Simulation summary

At the r2SCAN with HSE06 band edges level, Zr_Bi in bismuth oxide (P-421c) (at the chemical potential limit most favorable to the defect) shows a defect formation energy ΔHD,q (q = +1, EF = EV) of -0.96 eV and a defect formation energy ΔHD,q (q = 0, EF = EV) of 1.71 eV.
According to HSE, a (001)-oriented surface of ZnMnAl4Se8 (P-4) (a half-occupied layer of Al termination above 2 Se and ZnAl, from the bulk band edges) has a valence band maximum below the vacuum level of 7.65 eV.
At the r²SCAN level, a (110)-oriented surface of SrP3 (C2/m) (Sr termination above P, from the bulk band edges) shows a valence band maximum below the vacuum level of 3.62 eV.
According to r²SCAN, the Si_Ge–V_Ge pair in quartz-type germanium dioxide (remark: the host may rearrange around Si_Ge–v_Ge(-2); Si_Ge–v_Ge(-4) may not be converged; Si_Ge–v_Ge can rearrange into a lower defect) has a (4-/2-) thermodynamic transition level above the valence band edge of 3.70 eV.
At the r2SCAN with HSE06 band edges level, Zr on La's site in La3ONS2 (C2/m) (site 4i at 0.39 0 0.05, in the growth that favours it most) shows a defect formation energy with EF halfway between the VBM and CBM of 0.48 eV.
At the r2SCAN+rVV10 level, the (0001) surface of BaCa2P2 (P-3m1) (ending in Ca over P, from the bulk band edges) shows an EA of 1.42 eV.
At the r2SCAN with HSE06 band edges level, C_O in lithium scandate (I41/amd) shows a ZPL energy for electron capture by the +4 charge state of 2.98 eV, a relaxation energy for electron capture in charge state +4 of 1.35 eV, a ⟨ħω⟩ (e⁻ capture, initial q = +4) of 95 meV, a lower bound on the electron–phonon coupling strength (Huang–Rhys S) for electron capture at defect charge +4 of 14.2, a classical barrier for nonradiative electron capture in the +4 charge state of 0.49 eV and an emission peak energy for radiative electron capture in charge state +4 of 1.63 eV.
According to HSE, interstitial F in α-quartz SiO2 (P3221) (remark: F_i can rearrange into a lower defect; shallow levels aren't counted) has a lowest stable net charge of -1 e.
According to r2SCAN with HSE06 band edges, V_S in chalcopyrite silver aluminum sulfide has a number of unpaired electrons in the +2 charge state of 0.00, a number of unpaired electrons in the 0 charge state of 0.00 and a number of unpaired electrons in the -1 charge state of 1.
At the HSE level, a (11-23)-oriented surface of huntite-type samarium ferroborate (O termination above 2 O and B, from the bulk band edges) (remark: 4f levels left out) shows a valence band maximum below the vacuum level of 7.69 eV.
According to r²SCAN, the Zn_Ga–V_Ga pair in gallium nitride (remark: Zn_Ga–v_Ga(-4) may not be converged; Zn_Ga–v_Ga can rearrange into a lower defect) has a (4-/3-) thermodynamic transition level above the valence band edge of 2.62 eV.
According to HSE, a (210)-oriented surface of ullmannite-type BiIrSe (a half-occupied layer of Ir termination above Bi2Se2, from the bulk band edges) has a valence band maximum below the vacuum level of 5.00 eV.
According to r²SCAN, the (01-12) surface of Ba3CaRuO6 (R-3c) (ending in half a plane of BaCa over O) has a surface relaxation Δz of the outer Ba atoms (relative to the slab center, outward positive) of -0.14 Å and a surface relaxation Δz of the outer Ca atoms (relative to the slab center, outward positive) of -0.03 Å.
According to r²SCAN, one lanthanum and one yttrium atom with their lattice sites swapped in LaY3O6 (C2) (charge: 0) has a formation energy of a pair of neighbouring anti-site defects of -0.10 eV.
According to r2SCAN+rVV10 with HSE06 band edges, Br_Se in AgScP2Se6 (P-31c) has a spectral width of the emission at T = 300 K (e⁻ capture, initial q = 0) of 0.48 eV.
According to DD-RSH-CAM, N_S in Rb6InP3S14 (C2/c) (8f site at (0.13, 0.39, 0.24)) has a (0/+) thermodynamic transition level above the valence band edge of 0.97 eV, a (0/+) thermodynamic transition level below the conduction band edge of 3.24 eV, a (-/0) thermodynamic transition level above the valence band edge of 2.31 eV and a (-/0) thermodynamic transition level below the conduction band edge of 1.90 eV.
According to r²SCAN, a (001)-oriented surface of La5Si3 (I4/mcm) (a half-occupied layer of Si termination above 2 La) has a work function Φ of 3.04 eV.
According to HSE, Al on B's site next to N on B's site in h-BN (P63/mmc) (remark: N_B(+2) may not be converged) has a complex binding energy (energy cost of separating the pair) for Al_B⁰ + N_B²⁺ → (Al_B–N_B)²⁺ of 0.94 eV.
At the r²SCAN level, a (110)-oriented surface of CsCl-type YbRh (YbRh termination above YbRh) shows a scalar surface stress ½ Tr f (positive if tensile) of 1.7 N/m.
According to r²SCAN, neutral V_B in Sc3SnB (Pm-3m) (B-rich) has a defect formation energy of 1.35 eV.
According to r2SCAN with HSE06 band edges, Mg_Al in ordered Ga0.25Al0.75N (Pmn21) (Wyckoff position 4b at (0.25, 0.33, 0.5)) (remark: further charges may be stable) has a number of unpaired electrons in the 0 charge state of 1 and a number of unpaired electrons in the -1 charge state of 0.00.
At the r²SCAN level, a (010)-oriented surface of monoclinic zinc tungstate (2 O termination above Zn, from the bulk band edges) shows an EA of 4.08 eV.
According to r2SCAN+rVV10 with HSE06 band edges, Rb2Mg5As4 (Cmcm) has a p-type Fermi-level pinning energy relative to the valence band maximum of -0.39 eV and an n-type Fermi-level limit below the conduction band edge of -0.27 eV.
At the HSE level, Ca_La in A-type lanthanum oxide (remark: further charges may be stable) shows a (-/+) thermodynamic transition level above the valence band edge of 1.24 eV and a (-/+) thermodynamic transition level below the conduction band edge of 4.04 eV.
According to r2SCAN with HSE06 band edges, P_Si in yttrium disilicate (P21/m) (2e site at (0.71, 0.25, 0.13), most favorable growth conditions for the defect) has a defect formation energy ΔHD,q (q = +1, EF = EV) of -3.36 eV, a defect formation energy ΔHD,q (q = 0, EF = EV) of 2.29 eV and a defect formation energy ΔHD,q (q = -1, EF = EV) of 6.17 eV.
At the r²SCAN level, a (100)-oriented surface of CeOs4B4 (P42/n) (a half-occupied layer of Ce termination above Os) shows a sphere-integrated magnetisation of the outermost cerium atoms of 0.99 μB.
At the r2SCAN+rVV10 with HSE06 band edges level, V_Se in ordered MgTe0.8Se0.2 (P3m1) (Wyck. 1b, frac. coords. 1/3 2/3 0.02) shows a ZPL energy for electron capture by the +1 charge state of 1.37 eV and a relaxation energy for electron capture in charge state +1 of 1.66 eV.
At the r²SCAN level, Ni as a dilute alloying solute in Zr2InN (P63/mmc) (remark: it replaces In) shows an E_sol at the solubility limit of 1.49 eV, a solute-induced volume change of -5.6 Å³ per solute atom and a magnetic moment m of the solute of 0.2 μB.
At the r2SCAN+rVV10 level, a (10-1)-oriented surface of ammonium metaarsenite (P21/c) (HAs termination above HO2, from the bulk band edges) shows a valence band maximum below the vacuum level of 5.28 eV.
According to r2SCAN with HSE06 band edges, N on O's site in Cs3LiTi7O16 (P1) (site 1a at 0.45 0.33 0.58) (remark: further charges may be stable) has a spectral width of the emission at T = 300 K (e⁻ capture, initial q = 0) of 0.72 eV.
At the r2SCAN with HSE06 band edges level, V_F in strontium hexafluorozirconate (Cmme) (16o site at (0.19, 0.13, 0.74)) shows a (0/+) thermodynamic transition level above the valence band edge of 6.30 eV and a (0/+) thermodynamic transition level below the conduction band edge of 2.42 eV.
At the r²SCAN level, a (110)-oriented surface of L12 MgAg3 (a half-occupied layer of Ag termination above MgAg) shows a work function Φ of 4.08 eV.